Computed values

GFN1-xTB (tight binding) predicts that Ga4P3As in Pm has a Debye temperature Θ_D from the average sound velocity of 346.0 K.